Calculations on the neutral V$_{\mathrm{Zn}}$ defect (site 6 of 6) in monoclinic Zn$_{6}$S$_{3}$SeTe$_{2}$ (space group #8) (24-atom cell, from the pure elements) with WC (remark: doubtful: it includes the strain energy of another functional's geometry) yield a formation enthalpy of 2.53 eV. Calculations on a (110)-oriented tetragonal TaCrC$_{2}$ surface (space group #123) (8.6 Å film) with HSE06 (remark: doubtful: it includes the strain energy of another functional's geometry) yield a surface energy of 2.02 J/m^2. With r2SCAN+D3(BJ), we obtain for the neutral Se$_{\mathrm{S}}$ defect (site 2 of 7) in monoclinic W$_{3}$TaS$_{7}$Se (space group #6) (24-atom cell) an average outward displacement of the defect's nearest neighbors of 0.026 Å and a largest displacement of a host atom of 0.028 Å. Calculations on a (110)-oriented cubic ZnCoRhTi surface (space group #216) (10.4 Å film) with HSE06 yield a DOS within ~0.2 eV of E$_{F}$ of 0.357 states/eV per atom. Calculations on the neutral Au$_{\mathrm{Co}}$ defect in tetragonal AuCo$_{2}$Hf$_{5}$ (space group #140) (32-atom cell, from the pure elements) with r²SCAN yield a formation enthalpy of -0.16 eV. With r²SCAN, we obtain for a (001)-oriented monoclinic BeRbI$_{3}$ surface (space group #12) (12.0 Å film) a surface energy of 0.05 J/m^2. With r2SCAN+D3(BJ), we obtain for a (001)-oriented tetragonal Pd$_{2}$RhV$_{2}$ surface (space group #139) (9.4 Å film) (remark: doubtful: it includes the strain energy of another functional's geometry) a surface energy of 1.83 J/m^2. Calculations on a two-dimensional (2D) nanosheet of monoclinic SbSeO (space group #5) (2 layers) with HLE17 yield an IP of 6.51 eV. With optB88-vdW, we obtain for the Bi$_{\mathrm{Ge}}$ defect (next to 4 Si) in tetragonal SiGe (space group #115) (1 in 32) a calculated width of the largest electronic gap close to E$_{F}$ of 0.331 eV and a calculated energy of the lowest unoccupied state relative to the highest occupied state of 0.000 eV. Experiment gives Si0.5Ge0.5 (alloy, amorphous) an optical gap of 1.45 eV (film, hydrogenated a-Si,Ge:H, about 50 at.% Ge, glow discharge, Tauc plot). With GGA-PBEsol, we obtain for the Ni$_{\mathrm{Co}}$ defect (site 2 of 2) in tetragonal Zr$_{2}$HfCo$_{6}$Si$_{6}$ (space group #139) (8.33% Ni) a DOS within ~0.4 eV of E$_{F}$ of 0.571 states/eV per atom, a spin polarization P close to the Fermi level of 0.29 %, a cell spin magnetic moment of 0.298 Bohr magnetons and a max. atomic spin moment m$_{s}$ of 0.105 Bohr magnetons. Calculations on the neutral V$_{\mathrm{Fe}}$ defect in rhombohedral IrFe$_{3}$Sc$_{2}$ (space group #166) (24-atom cell) with HSE06 yield a DOS within ~0.4 eV of E$_{F}$ of 0.418 states/eV per atom, a spin polarization P close to the Fermi level of -26.66 %, a cell spin magnetic moment of 26.63 Bohr magnetons and a max. atomic spin moment m$_{s}$ of 3.156 Bohr magnetons. With vdW-DF2, we obtain for As substituting for S (next to 3 Re) in Re3SnS4Te4 (space group R3m) (1 in 16) a DOS within ~0.4 eV of E$_{F}$ of 0.438 states/eV per atom. Calculations on monoclinic TiLa$_{2}$MgO$_{6}$ (space group #12) with DSH yield a calculated width of the largest electronic gap close to E$_{F}$ of 6.295 eV and a calculated energy of the lowest unoccupied state relative to the highest occupied state of 6.295 eV. Calculations on tetragonal Zn$_{5}$S$_{2}$Te$_{3}$ (space group #119) with HSE06 yield a lattice parameter along the a axis of 4.163 Å, a unit-cell parameter c of 28.98 Å, a crystal density of 5.117 g/cc, an average nearest-neighbour interatomic distance of 2.518 Å and a shortest interatomic distance d$_{min}$ of 2.409 Å. With r²SCAN, we obtain for monoclinic AgScBaSe$_{3}$ (space group #11) an atomic volume of 26.1 Å³ per atom. Calculations on the neutral V$_{\mathrm{Ni}}$ defect in tetragonal Al$_{4}$CuNiCo$_{2}$ (space group #123) (32-atom cell, from the pure elements) with GGA-PBEsol yield a formation enthalpy of 0.99 eV.